Formula, System, Theory, Remark, Result
"WSSe bilayer on the AbA BcB-to-AbA CaC sliding path, upper layer Se-W-S and lower layer S-W-Se (bottom to top)", "biaxial strain ε = +2%, site order: bottom to top, uppercase = anion", DFT-LDA, not checked against measurements; the LDA lacks long-range dispersion, interlayer binding energy 12.23 meV/Å²
"α-In2Se3-prototype Ga2S3 bilayer (top layer fourfold side down, bottom layer fourfold side up) sliding from AcBbA BcCaB to AcBbA CaAbC", "stacking written from the bottom layer up, anion sites capitalized", rev-vdW-DF2, not checked against measurements; this method probably binds layers somewhat too strongly, interlayer binding energy 15.92 meV/Å²
a 4-layer stack of InSe in AbbA BaaB AbbA BaaB stacking, "sites lettered from the bottom, anions in capitals", rev-vdW-DF2, not checked against measurements; sensitive to the choice of valence shells, interlayer binding energy (per interface) 15.50 meV/Å²
"vertical heterostructure of WSe2, MoSe2 and WSe2 monolayers stacked AbA CaC AbA from the bottom up", "stacking written from the bottom layer up, anion sites capitalized, lattice mismatch fully accommodated by strain", optB86b-vdW, not checked against measurements; sensitive to the choice of valence shells, interlayer binding energy (per interface) 24.82 meV/Å²
3-layer stack of WSi2N4 in AbBcBbA CaAbAaC AbBcBbA stacking, "stacking written from the bottom layer up, anion sites capitalized", optB86b-vdW, not checked against measurements; this method probably binds layers somewhat too strongly, interlayer binding energy (per interface) 27.48 meV/Å²
bilayer of BiTeCl (Te-Bi-Cl from the bottom) sliding from AbC AcB to AbC BaC stacking, "stacking written from the bottom layer up, anion sites capitalized", optB86b-vdW, not checked against measurements; sensitive to the choice of valence shells, interlayer binding energy (in AbC BaC stacking) 16.64 meV/Å²; sliding barrier (out of AbC BaC stacking) 24.43 meV per unit cell; sliding barrier per area (out of AbC BaC stacking) 1.572 meV/Å²; sliding barrier (out of AbC AcB stacking) 18.55 meV per unit cell; peak interlayer shear stress (out of AbC BaC stacking) 320 MPa
6-layer stack of BN in Ab Bc Ca Ab Bc Ca stacking, "stacking written from the bottom layer up, anion sites capitalized", optB86b-vdW, not checked against measurements; this method probably binds layers somewhat too strongly, interlayer binding energy (per interface) 25.64 meV/Å²
monolayer GaSe-type AlSe on a polar monolayer of CuInP2Se6, "√3×√3 on 1×1 cells, rotated by 30°, the polar layer strained to fit, the polar layer's dipole towards GaSe-type AlSe, which lies on its side with the Cu", rev-vdW-DF2, not checked against measurements; sensitive to the choice of valence shells, interlayer binding energy 17.49 meV/Å²; interlayer spacing between the facing atomic planes 3.230 Å
3-layer stack of α-In2Se3-type Ga2Se3 (fourfold side down) in AbBcA BaAcB AbBcA stacking, "stacking written from the bottom layer up, anion sites capitalized", r²SCAN+rVV10, "not checked against measurements; rough, as the gap is nearly or fully closed", interlayer binding energy (per interface) 16.82 meV/Å²; electrostatic potential step (vacuum above minus below) -2700.6 mV; out-of-plane 2D polarization (positive upward) -23.912 pC/m
bilayer of SnSSe (S-Sn-Se from the bottom) on GaSe sliding from AbbA BaC to AbbA CbA stacking, "stacking written from the bottom layer up, anion sites capitalized, lattice mismatch fully accommodated by strain", rev-vdW-DF2, not checked against measurements; sensitive to the choice of valence shells, interlayer binding energy (in AbbA CbA stacking) 17.00 meV/Å²; sliding barrier (out of AbbA CbA stacking) 23.63 meV per unit cell; sliding barrier per area (out of AbbA CbA stacking) 1.919 meV/Å²; sliding barrier (out of AbbA BaC stacking) 13.65 meV per unit cell; peak interlayer shear stress (out of AbbA CbA stacking) 421 MPa
a bilayer of boron phosphide on WSSe (Se-W-S from the bottom) sliding from AbA Ba to AbA Cb stacking, "sites lettered from the bottom, anions in capitals, strained to a common lattice", r²SCAN+rVV10, not checked against measurements, interlayer binding energy (in AbA Cb stacking) 19.88 meV/Å²; sliding barrier (out of AbA Cb stacking) 24.90 meV per unit cell; sliding barrier per area (out of AbA Cb stacking) 2.778 meV/Å²; sliding barrier (out of AbA Ba stacking) 0.40 meV per unit cell; peak interlayer shear stress (out of AbA Cb stacking) 513 MPa
a bilayer of H-WSTe (S-W-Te from the bottom) sliding from AbA BcB to AbA CaC stacking, "sites lettered from the bottom, anions in capitals", optB86b-vdW, "not checked against measurements; rough, as the gap is nearly or fully closed; sensitive to the choice of valence shells", interlayer binding energy (in AbA BcB stacking) 26.42 meV/Å²; sliding barrier (out of AbA BcB stacking) 25.95 meV per unit cell; sliding barrier per area (out of AbA BcB stacking) 2.680 meV/Å²; sliding barrier (out of AbA CaC stacking) 9.19 meV per unit cell; peak interlayer shear stress (out of AbA BcB stacking) 630 MPa
"AbbA BccB → AbbA CaaC sliding transition in GaSe-type In2SSe bilayers with Se faces at the interface (S-In-In-Se below, Se-In-In-S above)", "stacking written from the bottom layer up, anion sites capitalized", rev-vdW-DF2, not checked against measurements; sensitive to the choice of valence shells, interlayer binding energy 16.08 meV/Å²; sliding barrier 17.64 meV per unit cell; sliding barrier per area 1.301 meV/Å²; peak interlayer shear stress 286 MPa